DFT results

r2SCAN+rVV10 gives the reaction HfI4 → HfI3* + I* at a full inhibitor layer of aniline (bound by aniline → C6H6N* + ½ H2; 2.7 per nm²) on clean W(110) surface (1.48 nm² of surface per supercell) a Bader charge of the reacting Hf atom at the transition state of 2.14 e and a Bader charge of the reacting I atom at the transition state of -0.56 e.
r2SCAN+rVV10 gives the reaction Hf(NMe2)4 → Hf(NMe2)3* + NMe2* (Hf(NMe2)4 = tetrakis(dimethylamido)hafnium) at a full inhibitor layer of aniline (bound by aniline → C6H6N* + ½ H2; 3.3 per nm²) on clean Ru(10-10) surface (0.92 nm² of surface per supercell) (remark: r2SCAN+rVV10's magnetism here may be an artefact; the inhibitors move aside, over an unknown barrier) a Bader charge of the reacting Hf atom at the transition state of 2.41 e and a Bader charge of the reacting N atom at the transition state of -1.15 e.
r2SCAN+rVV10 predicts that the reaction MoOCl4 → MoOCl3* + Cl* on surface-hydroxylated (-111)-oriented monoclinic HfO2 carrying 2.3 terminally bound and 2.3 bridged OH per nm² (1.31 nm² of surface per supercell) (remark: other bonds change too) has a Bader charge of the reacting Hf atom at the transition state of 2.71 e, a Bader charge of the reacting O atom at the transition state of -1.13 e, a Bader charge of the reacting Mo atom at the transition state of 2.49 e and a Bader charge of the reacting Cl atom at the transition state of -0.64 e.
r2SCAN+rVV10 predicts that the reaction N-H* + Hf(NMe2)4 → N-Hf(NMe2)3* + HNMe2 (Hf(NMe2)4 = tetrakis(dimethylamido)hafnium) at a full inhibitor layer of pinacolborane (bound by HBpin + H* → BC6H12O2* + H2; 1.7 per nm²) on a-Si3N4 slab terminated by NH2 (4.3 nm⁻²) and NH (4.3 nm⁻²) (1.16 nm² of surface per supercell) (remark: one patch of a glass that a learned potential made; the slab has a lower form) has a Bader charge of the reacting Hf atom at the transition state of 2.49 e.
r2SCAN+rVV10 predicts that the reaction O-H* + Hf(NMe2)4 → O-Hf(NMe2)3* + HNMe2 (Hf(NMe2)4 = tetrakis(dimethylamido)hafnium) at a full inhibitor layer of (dimethylamino)trimethylsilane (bound by SiMe3(NMe2) + H* → SiC3H9* + C2H7N; 2.8 per nm²), less one molecule per cell, on wurtzite CoO(0001) with 5.7 bridging OH per nm² (a model of cobalt's native oxide) (1.40 nm² cell) has a Bader charge of the reacting Hf atom at the transition state of 2.51 e and a Bader charge of the reacting N atom at the transition state of -1.20 e.
r2SCAN+rVV10 predicts that the reaction HfCp2Cl2 → Hf(C5H5)2Cl* + Cl* (HfCp2Cl2 = dichlorobis(cyclopentadienyl)hafnium) on clean Co(0001) surface (0.84 nm² of surface per supercell) (remark: crowded by its periodic images) has a Bader charge of the reacting Hf atom at the transition state of 1.96 e and a Bader charge of the reacting Cl atom at the transition state of -0.66 e.
r2SCAN+rVV10 predicts that the reaction HfCp(NMe2)3 → Hf(NMe2)3* + C5H5* (HfCp(NMe2)3 = (cyclopentadienyl)tris(dimethylamido)hafnium) on bare TiC(100) slab (1.21 nm² of surface per supercell) (remark: a structure isn't fully relaxed; the saddle covers only part of the step) has a Bader charge of the reacting Hf atom at the transition state of 2.29 e.
r2SCAN+rVV10 predicts that the reaction HfCl4 → HfCl3* + Cl* at a full inhibitor layer of butanethiol (bound by BuSH → C4H9S* + ½ H2; 5.7 per nm²), less one molecule per cell, on clean Ir(111) surface (1.59 nm² of surface per supercell) has a Bader charge of the reacting Hf atom at the transition state of 2.24 e and a Bader charge of the reacting Cl atom at the transition state of -0.45 e.
r2SCAN+rVV10 predicts that the reaction HfCl4 → HfCl3* + Cl* at a full inhibitor layer of butanethiol (bound by BuSH → C4H9S* + ½ H2; 6.5 per nm²), less one molecule per cell, on bare NiAl(110) slab (0.92 nm² of surface per supercell) (remark: the reference layer relaxed to a lower form) has a Bader charge of the reacting Hf atom at the transition state of 2.17 e and a Bader charge of the reacting Cl atom at the transition state of -0.82 e.